Simulation summary

1. triclinic C₂₁H₄₈N₃NaZn [P1]: r²SCAN+rVV10 mean Bader charge (Na) 0.86 e, mean Bader charge (Zn) 0.87 e, mean Bader charge (C) 0.11 e, mean Bader charge (N) -1.15 e, mean Bader charge (H) -0.01 e
2. MgCrAu14 [P4/mmm]: DFT-r2SCAN mean Bader charge (Mg) 1.66 e, mean Bader charge (Cr) 1.03 e, mean Bader charge (Au) -0.19 e
3. Sr2Pd3Au4 [Fmmm]: DFT-r2SCAN mean Bader charge (Sr) 1.42 e, mean Bader charge (Pd) -0.30 e, mean Bader charge (Au) -0.49 e
4. orthorhombic Pd₆NiMo₂ [Fmmm]: DFT-r2SCAN mean Bader charge (Mo) 0.86 e, mean Bader charge (Ni) 0.09 e, mean Bader charge (Pd) -0.30 e
5. triclinic Co₃Ca₄C₅ [P-1]: DFT-r2SCAN mean Bader charge (Ca) 1.43 e, mean Bader charge (Co) -0.13 e, mean Bader charge (C) -1.07 e
6. monoclinic SnGaSr₂P [P2₁/m]: r²SCAN+rVV10 mean Bader charge (Sr) 1.42 e, mean Bader charge (Ga) -0.10 e, mean Bader charge (Sn) -1.12 e, mean Bader charge (P) -1.62 e
7. LaSc2Pd2 [I4/mmm]: DFT-r2SCAN mean Bader charge (La) 1.34 e, mean Bader charge (Sc) 1.37 e, mean Bader charge (Pd) -2.03 e
8. InTi₂N MAX phase: DFT-r2SCAN mean Bader charge (Ti) 1.41 e, mean Bader charge (In) -0.87 e, mean Bader charge (N) -1.95 e